compound & symmetry & theory & resistivity rise at 300 K [% per K] & resistivity at 77 K [μΩ cm] & resistivity of 8nm wire along best of three axes at 300 K [μΩ cm] & current weighted mean free path at 300 K [nm] & Drude lifetime at 300 K [fs] & electronic thermal conductivity by Wiedemann Franz at 300 K [W/(m K)] \\
\hline
Pd4Au3In & I4/mmm & r2SCAN & 0.35 & 0.96 & 32 & 46 & 50 & 150 \\
Al6AuSr & P4/mmm, No. 123 & PBEsol with spin–orbit coupling & 0.38 & 2.1 & 42 & 15 & 18 & 46 \\
Cu2LiP2Sm & P-3m1, No. 164 & r2SCAN & 0.37 & 4.9 & 130 & 24 & 34 & 22 \\
AuGe2PtSc2 & P3m1, No. 156 & r2SCAN & 0.36 & 4.4 & 43 & 9.2 & 13 & 29 \\
InIrRuY2 & Imm2, No. 44 & PBEsol with spin–orbit coupling & 0.35 & 9.6 & 69 & 5.0 & 11 & 14 \\
Ca2Cu6P5 & I4/mmm, No. 139 & r2SCAN & 0.36 & 7.1 & 65 & 10 & 13 & 19 \\
BaRh2Sn2 & I4/mmm, No. 139 & r2SCAN & 0.34 & 5.0 & 29 & 12 & 17 & 31 \\
scandium monogermanide (ScGe) & Cmcm, No. 63 & r2SCAN & 0.38 & 2.7 & 17 & 8.3 & 14 & 34 \\